Simulation summary

the reaction NH* + O* → OH* + N* on Al/Ni-terminated NiAl(110) was studied in rev-vdW-DF2, where its transition-state N–H bond length for the bond being broken equals 1.50 Å, its transition-state H–O distance for the bond being formed equals 1.17 Å, its imaginary frequency of the transition state (magnitude, rigid slab) equals 1244 cm⁻¹, its net Bader charge of the adsorbate at the transition state equals -2.72 e and its ZPE correction to Ea,fwd equals -0.14 eV.

Within transition-state theory on HSE06-D3(BJ)//r2SCAN+rVV10, the reaction [C2H5O]* + Ru(EtCp)2 → EtCp* + [C2H5O]Ru(EtCp) (Ru(EtCp)2 = bis(ethylcyclopentadienyl)ruthenium) at a full inhibitor layer of ethanol (bound by EtOH + OH* → C2H5O* + H2O; 4.1 per nm²) on amorphous TiO₂ surface with an OH density of 4.1 nm⁻² (1.46 nm² periodic slab, gas held at 10 Pa) (remark: not checked against measurements; no saddle was found; one patch of a glass that a learned potential made; the products lie above the transition state; with estimated vibrations) is found to have a log10 of net reaction events per site per second at 150 °C, disregarding competing reactions of -27.7, a log10 of net reaction events per site per second at 250 °C, disregarding competing reactions of -21.7 and a log10 of net reaction events per site per second at 350 °C, disregarding competing reactions of -17.7.

AlClI adsorbed on Al-terminated θ-CuAl2(001) was studied in rev-vdW-DF2, where its shortest bond from adsorbate Al to surface Al equals 2.58 Å, its shortest I-Al distance (adsorbate I, surface Al) equals 2.82 Å, its Al–Cl bond distance in the adsorbate equals 2.14 Å and its Al–I bond distance in the adsorbate equals 2.70 Å.

Within harmonic transition-state theory on RPBE//rev-vdW-DF2, SiH₂CH₃(a) → CH₃(a) + SiH₂(a) at the Si-terminated NbSi₂(101̄2) surface is found to have a log10 kf(200 °C) in s⁻¹ of 0.2, a log10 kf(300 °C) in s⁻¹ of 2.4, a log10 kf(400 °C) in s⁻¹ of 4.0 and a base-10 logarithm of the per-site reverse rate constant in s⁻¹ at 300 °C and unit coverages of 2.1.

A Zn atom (neighbours O at 1.86, 1.93 and 1.95 Å; nearest metal Ga at 2.91 Å; 2.83 Å from the defect) at an O vacancy (charge +2; the missing O was bonded to 2 In and 1 Zn; nearest metals In at 2.3 Å, In at 2.6 Å, Zn at 2.8 Å, Ga at 2.9 Å and Ga at 3.4 Å) in amorphous phase of In-Ga-Zn-O with 3:2:1 cation stoichiometry was studied in r2SCAN ΔSCF (remark: not checked against measurements; a learned potential made the glass; without the cell's charged background, about 0.2 eV higher per unit of positive charge), where its core-electron binding energy shift ΔCEBE of Zn 2p from the Zn mean in the defect-free film equals 0.24 eV.

Within LAK on r2SCAN geometries, a Zn atom (bonded to 4 O; 3.98 Å from the defect) at an O vacancy holding two H (charge +2; as one H on metal and a hydroxyl; the missing O was bonded to 3 In and 1 Ga; nearest metals Ga at 1.8 Å, In at 2.3 Å, In at 2.5 Å, In at 2.5 Å and Ga at 3.6 Å) in amorphous phase of In-Ga-Zn-O with 2:1:2 cation stoichiometry (remark: such values missed their lab check; a learned potential made the glass) is found to have a ⁶⁷Zn NQCC (C_Q) of 23.1 MHz.

a dangling bond on a Si atom with two Si-Ge bonds and one Si-Si bond near the interface of a HfO₂/SiO₂ gate stack on Si₀.₇₅Ge₀.₂₅(001) pseudomorphically strained to Si (0.6 Å into the Si0.75Ge0.25 from interface 4, the lower (001) face of Si0.75Ge0.25 against SiO2, total charge +1, reaction: Si-H + H in a bond of the channel → bare Si + H2) was studied in HISS (remark: one path at one site in one model; an end point may not be fully relaxed; the path dips below its end; the same calculation in HSE06 missed its lab check), where its final-state energy EFS measured from the separated neutral dangling bond, gas-phase H₂ and hole at the top of the Si₀.₇₅Ge₀.₂₅ valence band equals 0.42 eV.

cubic Laves phase NaPt₂ (r2SCAN-relaxed structure) was studied in LAK, where its areal ballistic conductance for transport normal to the (001) plane equals 0.576 ×10¹⁵ S/m², its areal ballistic conductance for transport normal to the (110) plane equals 0.572 ×10¹⁵ S/m² and its areal ballistic conductance for transport normal to the (111) plane equals 0.526 ×10¹⁵ S/m².